Calculated properties

## La6SiSb2Se3 [C2/m]
r2SCAN+rVV10 results
DOS at E<sub>F</sub> with SOC: 0.35 per eV per atom

## HfPd2Pt [Cmcm]
r²SCAN results
DOS at E<sub>F</sub> with SOC: 0.24 per eV per atom

## TiCu<sub>3</sub>Au<sub>4</sub> [Pmma]
r²SCAN results
DOS at E<sub>F</sub> with SOC: 0.49 per eV per atom

## Sc4CTe2S [P2/m]
r²SCAN results
DOS at E<sub>F</sub> with SOC: 0.39 per eV per atom

## Sc<sub>6</sub>Au<sub>5</sub>Sn [Immm]
r²SCAN results
DOS at E<sub>F</sub> with SOC: 0.64 per eV per atom

## Mn2Pd9Sn [P4/mmm]
r²SCAN results
DOS at E<sub>F</sub> with SOC: 0.67 per eV per atom

## TaFe [Pm-3m]
r²SCAN results
DOS at E<sub>F</sub> with SOC: 0.59 per eV per atom
cohesive energy per atom with spin-orbit coupling (SOC): 6.12 eV atom⁻¹

## Hf<sub>3</sub>Pt<sub>2</sub>AuZn<sub>3</sub> [P-62m]
r²SCAN results
DOS at E<sub>F</sub> with SOC: 0.59 per eV per atom

## Mn<sub>4</sub>AuSiC<sub>2</sub> [P-6m2]
r²SCAN results
DOS at E<sub>F</sub> with SOC: 0.37 per eV per atom

## CaAgAu<sub>2</sub> [Cmcm]
r²SCAN results
DOS at E<sub>F</sub> with SOC: 0.29 per eV per atom

## Zr<sub>5</sub>TaSb<sub>2</sub> [I4/mcm]
r²SCAN results
DOS at E<sub>F</sub> with SOC: 0.81 per eV per atom

## HfZr<sub>2</sub>Rh [P4/mmm]
r²SCAN results
DOS at E<sub>F</sub> with SOC: 1.02 per eV per atom
cohesive energy per atom with spin-orbit coupling (SOC): 6.03 eV atom⁻¹

## Ti<sub>2</sub>Ir<sub>3</sub>In [P4/mmm]
r²SCAN results
DOS at E<sub>F</sub> with SOC: 0.49 per eV per atom

## pyrochlore Bi<sub>2</sub>Rh<sub>2</sub>O<sub>7</sub>
r²SCAN results
DOS at E<sub>F</sub> with SOC: 0.46 per eV per atom

## Ti<sub>6</sub>Fe<sub>5</sub>Pt [Cmmm]
r²SCAN results
DOS at E<sub>F</sub> with SOC: 0.62 per eV per atom
cohesive energy per atom with spin-orbit coupling (SOC): 5.03 eV atom⁻¹

## CuRhTeO<sub>6</sub> [P-31c]
r²SCAN results
DOS at E<sub>F</sub> with SOC: 0.42 per eV per atom